| Formula | Symmetry | System | Theory | Remark | Ionization energy [eV] |
|---|---|---|---|---|---|
| AlBN2 | R3m | (11-20) face, film thickness 7.2 Å | HSE03 | - | 5.5 |
| InAlNSb | P3m1 | (11-20) face, film thickness 3.9 Å | r2SCAN+SOC | - | 5.3 |
| WMoTe4 | Cm | two-dimensional crystal, 3 layers thick | PBE0@PBE | doubtful | 5.2 |
| RbTlO | P4/nmm | (100) face, film thickness 12.7 Å | PBEsol | - | 3.5 |